{"compound": "orthorhombic NbPF", "space_group": "Cmmm, #65", "method": "PET-MAD-S 1.6 (machine-learned potential)", "Voigt–Reuss–Hill shear modulus [GPa]": 49.52, "Hill-averaged Young's modulus [GPa]": 131.6}